Formula & Space group & Functional & G$_{Hill}$ [GPa] & VRH-averaged elastic modulus E [GPa] & c$_{11}$ [GPa] & c$_{12}$ [GPa] & c$_{13}$ [GPa] & c$_{33}$ [GPa] \\
\hline
GaInSb$_2$ & R$\bar{3}$m & PET-MAD-S 1.6 (machine-learned potential) & 22.92 & 60.15 & 81.66 & 32.25 & 45.92 & 69.03 \\